DFT results

compound; space group; case; experimental value; functional; remark; net magnetic moment μ [Bohr magnetons per atom]
tetragonal Mg3Ni2O6; I4/mmm; -; -; HSE06; -; 0.18
monoclinic Co2PtNi2(001) slab; C2/m; 12.1 Å film; -; r2SCAN; -; 1.15
monoclinic Mn2TiSe4(010) slab; Cm; 3.5 Å film; -; r2SCAN; -; 1.43
MgNbCo2; P4/mmm; -; -; PBEsol; -; 0.15
orthorhombic Mn2Pt6Ni; Fmmm; -; -; optB88-vdW; not the ground state; 0.93
Ru2Co3Ni; P3m1; (11-20) surface, 6.5 Å film; -; PBEsol; -; 1.00
monoclinic Fe2PtNi6; C2/m; -; -; PBEsol; -; 1.06
monoclinic Pd7Ni5(100) slab; C2/m; 16.3 Å film; -; PBEsol; -; 0.50
tetragonal CeSF(001) slab; P4/nmm; 13.8 Å film; -; PBEsol; -; 0.32
Fe6Co6NiPt; Amm2; -; -; r2SCAN; -; 2.07
TiFe2Rh; -; (110) thin film, about 8 Å thick, with Mn for the outermost Fe; -; r2SCAN; doubtful; 1.42
triclinic V2AgO6(100) slab; P-1; 10.4 Å film; -; HISS; doubtful; 0.11
NbIr; -; (101) thin film, about 9 Å thick, with V for the outermost Nb; -; HISS; -; 0.46
tetragonal Nb8Co(100) slab; I4/mmm; 4.8 Å film; -; PBEsol; -; 0.17
triclinic MoFe2Co2; P-1; -; -; SOGGA; -; 1.49
tetragonal CoNi3; P4/mmm; -; Co0.25Ni0.75 (alloy, fcc, Fm-3m): saturation moment per atom = 0.876 μB (298 K); PBEsol+SOC; -; 0.88
monoclinic Rh6CoPt2(100) slab; C2/m; 10.8 Å film; -; PBEsol; -; 0.35
monoclinic CoCu3Ni; Cm; -; -; HSE12s; doubtful: it relaxed to a cell whose proportions differ from the given one's by over 8%; 0.60
monoclinic VCl3; C2/m; free-standing 2D crystal, 2 layers; -; rVV10; -; 0.50
orthorhombic RbUAuSe3(110) slab; Cmcm; 7.9 Å film; -; PBEsol; -; 0.33
trigonal Ru5Co3(11-20) slab; P3m1; 6.6 Å film; -; r2SCAN; -; 1.09
AmP; Fm-3m; -; -; LDA; -; 2.99
tetragonal Fe6PtPdNi2; P4mm; -; -; PBEsol; -; 1.82
RhSe2O8; C2/m; -; -; r2SCAN-L; -; 0.09
orthorhombic Fe4CoIr7; Cmmm; -; -; HSEsol; not the ground state; 1.44
monoclinic Ti2V2C3(001) slab; C2/m; 9.9 Å film; -; r2SCAN; -; 0.17
cubic Cs2RuCl6(110) slab; Fm-3m; 3.6 Å film; -; HISS; -; 0.22
ScCr2Ga4; I4/mmm; (101) surface, 11.8 Å film; -; r2SCAN+rVV10; doubtful: the cells may be in different spin or electronic states, so their differences needn't come from the stated change; 0.87
tetragonal CaCoF4(001) slab; I41/a; 8.2 Å film; -; LDA; -; 0.50
IrCo3Ni; Cm; -; -; PBEsol; -; 1.16
rhombohedral FrRuF6(11-20) slab; R-3m; 8.1 Å film; -; r2SCAN+D3(BJ); -; 0.38
orthorhombic MnAu2Sn6(001) slab; Immm; 7.1 Å film; -; r2SCAN; -; 0.32